Calculated properties

At the transition-state theory on rev-vdW-DF2//r2SCAN+rVV10 level, the reaction O-[C3H9Si]* + GaCl3 → O-GaCl2* + [C3H9Si]Cl at a full inhibitor layer of (dimethylamino)trimethylsilane (bound by SiMe3(NMe2) + H* → SiC3H9* + C2H7N; 2.5 per nm²) on amorphous HfO2 with 6.7 OH per nm² (1.19 nm² cell, gas at 10 Pa) (remark: not checked against measurements; one patch of a glass that a learned potential made; with estimated vibrations) shows a log10 of the forward rate constant from the adsorbed state (s⁻¹) at 250 °C of -4.6.

At the optB88-vdW//r2SCAN+rVV10 level, the reaction Ru(cymene)(chd) → Ru(cymene)* + chd* (Ru(cymene)(chd) = (1,3-cyclohexadiene)(p-cymene)ruthenium) at a full inhibitor layer of aniline (bound by aniline → C6H6N* + ½ H2; 4.5 per nm²), less one molecule per cell, on bare TiN(100) (1.78 nm² cell) (remark: not checked against measurements; a structure isn't fully relaxed; from a constrained structure, not a true saddle; the inhibitors move aside, over an unknown barrier) shows a ΔE‡ relative to the separated reactants of 4.49 eV.